4H-SiC, Ca substituting for Si (Ca_Si), most stable geometry for each charge state / r2SCAN meta-GGA (remark: the spin is unsure; not checked against measurements) / lowest principal value of the elastic dipole (positive if it expands the crystal) (charge 0): 16.0 eV / middle principal value of the elastic dipole (positive if it expands the crystal) (charge 0): 20.6 eV / highest principal value of the elastic dipole (positive if it expands the crystal) (charge 0): 20.6 eV
baddeleyite-type HfO2, O-H pair (O_i–H_i), most stable geometry for each charge state / HSE06 hybrid DFT (remark: not checked against measurements) / lowest principal value of the elastic dipole (positive if it expands the crystal) (charge +1, Fermi level at the valence band top): 1.7 eV / middle principal value of the elastic dipole (positive if it expands the crystal) (charge +1, Fermi level at the valence band top): 5.5 eV / highest principal value of the elastic dipole (positive if it expands the crystal) (charge +1, Fermi level at the valence band top): 9.4 eV
alpha-quartz SiO2 (#154), vacancy-B pair (V_O–B_Si), most stable geometry for each charge state / HSE06 hybrid DFT (remark: the pair may not be bound; not checked against measurements) / lowest principal value of the elastic dipole (positive if it expands the crystal) (charge -1, Fermi level at the valence band top): -13.4 eV / middle principal value of the elastic dipole (positive if it expands the crystal) (charge -1, Fermi level at the valence band top): -3.4 eV / highest principal value of the elastic dipole (positive if it expands the crystal) (charge -1, Fermi level at the valence band top): 0.6 eV
wurtzite AlN (#186), Si at an interstitial site (Si_i), in the most stable geometry along its diffusion pathway / DFT (PBEsol) (remark: a rival form or path lies close; not checked against measurements) / lowest principal value of the elastic dipole (positive if it expands the crystal) (charge 0): 23.1 eV / middle principal value of the elastic dipole (positive if it expands the crystal) (charge 0): 26.4 eV / highest principal value of the elastic dipole (positive if it expands the crystal) (charge 0): 32.7 eV
beta-Si3N4 (#176), P-B pair (P_Si–B_Si), most stable geometry for each charge state / HSE06 hybrid DFT (remark: not checked against measurements) / lowest principal value of the elastic dipole (positive if it expands the crystal) (charge 0): -17.7 eV / middle principal value of the elastic dipole (positive if it expands the crystal) (charge 0): -16.7 eV / highest principal value of the elastic dipole (positive if it expands the crystal) (charge 0): -15.5 eV
cubic diamond (C), substitutional Co dopant (Co_C), most stable geometry for each charge state / DD-r²SCAN / lowest principal value of the elastic dipole (positive if it expands the crystal) (charge 0): 17.5 eV / middle principal value of the elastic dipole (positive if it expands the crystal) (charge 0): 17.8 eV / highest principal value of the elastic dipole (positive if it expands the crystal) (charge 0): 33.2 eV
zinc-blende GaAs (F-43m), interstitial As, in its lowest form at each charge / r2SCAN meta-GGA / lowest principal value of the elastic dipole (positive if it expands the crystal) (charge 0): 6.4 eV / middle principal value of the elastic dipole (positive if it expands the crystal) (charge 0): 13.5 eV / highest principal value of the elastic dipole (positive if it expands the crystal) (charge 0): 16.8 eV
alpha-Al2O3, Rh substituting for Al (Rh_Al), most stable geometry for each charge state / HSE06 hybrid DFT (remark: the supercell may bias an open shell's anisotropy; not checked against measurements) / lowest principal value of the elastic dipole (positive if it expands the crystal) (charge -1, Fermi level at the valence band top): 8.6 eV / middle principal value of the elastic dipole (positive if it expands the crystal) (charge -1, Fermi level at the valence band top): 16.0 eV / highest principal value of the elastic dipole (positive if it expands the crystal) (charge -1, Fermi level at the valence band top): 21.3 eV
ordered Hf0.5Zr0.5O2 (#7), N-F pair (N_O–F_O), ordered phase of the alloy, minimum-energy defect configuration at each q / HSE06 hybrid DFT (remark: the supercell may bias an open shell's anisotropy; not checked against measurements) / lowest principal value of the elastic dipole (positive if it expands the crystal) (charge -1, Fermi level at the valence band top): 0.6 eV / middle principal value of the elastic dipole (positive if it expands the crystal) (charge -1, Fermi level at the valence band top): 7.3 eV / highest principal value of the elastic dipole (positive if it expands the crystal) (charge -1, Fermi level at the valence band top): 12.9 eV
B1 MgO, vacancy-N pair (V_O–N_O), in the most stable geometry along its diffusion pathway / r2SCAN meta-GGA (remark: a rival form or path lies close; not checked against measurements) / lowest principal value of the elastic dipole (positive if it expands the crystal) (charge +1, Fermi level at the valence band top): 5.4 eV / middle principal value of the elastic dipole (positive if it expands the crystal) (charge +1, Fermi level at the valence band top): 8.6 eV / highest principal value of the elastic dipole (positive if it expands the crystal) (charge +1, Fermi level at the valence band top): 9.2 eV
zincite (ZnO), N-N pair (N_O–N_O), most stable geometry for each charge state / HSE06 hybrid DFT (remark: not checked against measurements) / lowest principal value of the elastic dipole (positive if it expands the crystal) (charge +2, Fermi level at the valence band top): 10.8 eV / middle principal value of the elastic dipole (positive if it expands the crystal) (charge +2, Fermi level at the valence band top): 13.7 eV / highest principal value of the elastic dipole (positive if it expands the crystal) (charge +2, Fermi level at the valence band top): 14.6 eV
cubic Y2O3, Al substituting for Y (Al_Y), most stable geometry for each charge state / r2SCAN meta-GGA (remark: the supercell may bias an open shell's anisotropy; not checked against measurements) / lowest principal value of the elastic dipole (positive if it expands the crystal) (charge +1, Fermi level at the valence band top): -12.7 eV / middle principal value of the elastic dipole (positive if it expands the crystal) (charge +1, Fermi level at the valence band top): -11.7 eV / highest principal value of the elastic dipole (positive if it expands the crystal) (charge +1, Fermi level at the valence band top): -8.3 eV
m-ZrO2, vacancy-N pair (V_O–N_O), most stable geometry for each charge state / DD-r²SCAN (remark: not checked against measurements) / lowest principal value of the elastic dipole (positive if it expands the crystal) (charge -1, Fermi level at the valence band top): -0.7 eV / middle principal value of the elastic dipole (positive if it expands the crystal) (charge -1, Fermi level at the valence band top): 0.4 eV / highest principal value of the elastic dipole (positive if it expands the crystal) (charge -1, Fermi level at the valence band top): 6.1 eV
diamond cubic Si (Fd-3m), Al on Si's site next to Al on Si's site, in its lowest form at each charge / DD-r²SCAN / lowest principal value of the elastic dipole (positive if it expands the crystal) (charge 0): -1.4 eV / middle principal value of the elastic dipole (positive if it expands the crystal) (charge 0): 11.8 eV / highest principal value of the elastic dipole (positive if it expands the crystal) (charge 0): 11.8 eV
BN (F-43m), Cr on B's site, in its lowest form at each charge / HSE06 hybrid DFT (remark: not checked against measurements) / lowest principal value of the elastic dipole (positive if it expands the crystal) (charge 0): 21.5 eV / middle principal value of the elastic dipole (positive if it expands the crystal) (charge 0): 22.7 eV / highest principal value of the elastic dipole (positive if it expands the crystal) (charge 0): 34.1 eV
monoclinic Ga2O3, Mg at an interstitial site (Mg_i), in the most stable geometry along its diffusion pathway / r2SCAN meta-GGA (remark: a rival form or path lies close; not checked against measurements) / lowest principal value of the elastic dipole (positive if it expands the crystal) (charge +2, Fermi level at the valence band top): 12.5 eV / middle principal value of the elastic dipole (positive if it expands the crystal) (charge +2, Fermi level at the valence band top): 19.4 eV / highest principal value of the elastic dipole (positive if it expands the crystal) (charge +2, Fermi level at the valence band top): 20.6 eV
Ga1 In1 O4 Zn1 (#10), N-N pair (N_O–N_O), ordered-cation model, ground-state structure for each q / r2SCAN meta-GGA (remark: the spin is unsure; the supercell may bias an open shell's anisotropy; not checked against measurements) / lowest principal value of the elastic dipole (positive if it expands the crystal) (charge +2, Fermi level at the valence band top): 6.4 eV / middle principal value of the elastic dipole (positive if it expands the crystal) (charge +2, Fermi level at the valence band top): 11.9 eV / highest principal value of the elastic dipole (positive if it expands the crystal) (charge +2, Fermi level at the valence band top): 20.5 eV
hexagonal La2O3 (#164), C substituting for La (C_La), most stable geometry for each charge state / HSE06 hybrid DFT (remark: the same atoms are lower as another defect; the supercell may bias an open shell's anisotropy; not checked against measurements) / lowest principal value of the elastic dipole (positive if it expands the crystal) (charge -3, Fermi level at the valence band top): 14.7 eV / middle principal value of the elastic dipole (positive if it expands the crystal) (charge -3, Fermi level at the valence band top): 19.2 eV / highest principal value of the elastic dipole (positive if it expands the crystal) (charge -3, Fermi level at the valence band top): 23.7 eV
body-centered cubic W, vacancy-Ag pair (V_W–Ag_W), in the most stable geometry along its diffusion pathway / RPBE (remark: the same calculation in PBEsol missed its lab check) / lowest principal value of the elastic dipole (positive if it expands the crystal): -11.5 eV / middle principal value of the elastic dipole (positive if it expands the crystal): -6.7 eV / highest principal value of the elastic dipole (positive if it expands the crystal): -6.7 eV
bcc Mo, vacancy-Ga pair (V_Mo–Ga_Mo), in the most stable geometry along its diffusion pathway / r2SCAN meta-GGA (remark: the same calculation in PBEsol missed its lab check) / lowest principal value of the elastic dipole (positive if it expands the crystal): -12.6 eV / middle principal value of the elastic dipole (positive if it expands the crystal): -11.1 eV / highest principal value of the elastic dipole (positive if it expands the crystal): -11.1 eV
α-GaN, Zr substituting for Ga (Zr_Ga), most stable geometry for each charge state / DD-r²SCAN (remark: not checked against measurements) / lowest principal value of the elastic dipole (positive if it expands the crystal) (charge +1, Fermi level at the valence band top): 5.7 eV / middle principal value of the elastic dipole (positive if it expands the crystal) (charge +1, Fermi level at the valence band top): 12.6 eV / highest principal value of the elastic dipole (positive if it expands the crystal) (charge +1, Fermi level at the valence band top): 12.6 eV
zinc-blende Si0.5Ge0.5, Rh substituting for Si (Rh_Si), ordered phase of the alloy, minimum-energy defect configuration at each q / r2SCAN meta-GGA (remark: the same atoms are lower as another defect; the spin is unsure; not checked against measurements) / lowest principal value of the elastic dipole (positive if it expands the crystal) (charge -1, Fermi level at the valence band top): -7.0 eV / middle principal value of the elastic dipole (positive if it expands the crystal) (charge -1, Fermi level at the valence band top): -5.7 eV / highest principal value of the elastic dipole (positive if it expands the crystal) (charge -1, Fermi level at the valence band top): 9.8 eV
N2 O1 Si2 (#36), F substituting for O (F_O), most stable geometry for each charge state / r2SCAN meta-GGA (remark: not checked against measurements) / lowest principal value of the elastic dipole (positive if it expands the crystal) (charge +1, Fermi level at the valence band top): -4.9 eV / middle principal value of the elastic dipole (positive if it expands the crystal) (charge +1, Fermi level at the valence band top): -0.6 eV / highest principal value of the elastic dipole (positive if it expands the crystal) (charge +1, Fermi level at the valence band top): 0.9 eV
fluorite-type CoSi2, vacancy-Au pair (V_Co–Au_Co), in the most stable geometry along its diffusion pathway / r2SCAN meta-GGA (remark: not checked against measurements) / lowest principal value of the elastic dipole (positive if it expands the crystal): 7.6 eV / middle principal value of the elastic dipole (positive if it expands the crystal): 9.6 eV / highest principal value of the elastic dipole (positive if it expands the crystal): 9.8 eV
alpha-Ta, vacancy-Cu pair (V_Ta–Cu_Ta), in the most stable geometry along its diffusion pathway / r2SCAN meta-GGA (remark: the same calculation in PBEsol missed its lab check) / lowest principal value of the elastic dipole (positive if it expands the crystal): -18.2 eV / middle principal value of the elastic dipole (positive if it expands the crystal): -18.2 eV / highest principal value of the elastic dipole (positive if it expands the crystal): -17.3 eV
cassiterite (SnO2), vacancy-In pair (V_O–In_Sn), most stable geometry for each charge state / HSE06 hybrid DFT (remark: not checked against measurements) / lowest principal value of the elastic dipole (positive if it expands the crystal) (charge +1, Fermi level at the valence band top): -2.1 eV / middle principal value of the elastic dipole (positive if it expands the crystal) (charge +1, Fermi level at the valence band top): 8.2 eV / highest principal value of the elastic dipole (positive if it expands the crystal) (charge +1, Fermi level at the valence band top): 11.9 eV
zircon (ZrSiO4), N substituting for O (N_O), most stable geometry for each charge state / DD-r²SCAN (remark: the supercell may bias an open shell's anisotropy; not checked against measurements) / lowest principal value of the elastic dipole (positive if it expands the crystal) (charge 0): 1.3 eV / middle principal value of the elastic dipole (positive if it expands the crystal) (charge 0): 3.8 eV / highest principal value of the elastic dipole (positive if it expands the crystal) (charge 0): 7.2 eV
MnP-type NiSi (#62), vacancy-Ru pair (V_Ni–Ru_Ni), in the most stable geometry along its diffusion pathway / r2SCAN meta-GGA (remark: a rival form or path lies close; not checked against measurements) / lowest principal value of the elastic dipole (positive if it expands the crystal): -2.5 eV / middle principal value of the elastic dipole (positive if it expands the crystal): 0.7 eV / highest principal value of the elastic dipole (positive if it expands the crystal): 4.1 eV
zircon-type HfSiO4, Ti at an interstitial site (Ti_i), in the most stable geometry along its diffusion pathway / DFT (PBEsol) (remark: the supercell may bias an open shell's anisotropy; not checked against measurements) / lowest principal value of the elastic dipole (positive if it expands the crystal) (charge +2, Fermi level at the valence band top): 9.5 eV / middle principal value of the elastic dipole (positive if it expands the crystal) (charge +2, Fermi level at the valence band top): 10.9 eV / highest principal value of the elastic dipole (positive if it expands the crystal) (charge +2, Fermi level at the valence band top): 23.8 eV
bixbyite In2O3 (Ia-3), Rh on In's site, in its lowest form at each charge / HSE06 hybrid DFT (remark: the supercell may bias an open shell's anisotropy; not checked against measurements) / lowest principal value of the elastic dipole (positive if it expands the crystal) (charge +1, Fermi level at the valence band top): -8.3 eV / middle principal value of the elastic dipole (positive if it expands the crystal) (charge +1, Fermi level at the valence band top): -7.2 eV / highest principal value of the elastic dipole (positive if it expands the crystal) (charge +1, Fermi level at the valence band top): -6.0 eV
fcc Rh, vacancy-Cu pair (V_Rh–Cu_Rh), in the most stable geometry along its diffusion pathway / r2SCAN meta-GGA (remark: a rival form or path lies close; the same calculation in PBEsol missed its lab check) / lowest principal value of the elastic dipole (positive if it expands the crystal): -11.5 eV / middle principal value of the elastic dipole (positive if it expands the crystal): -11.0 eV / highest principal value of the elastic dipole (positive if it expands the crystal): -10.3 eV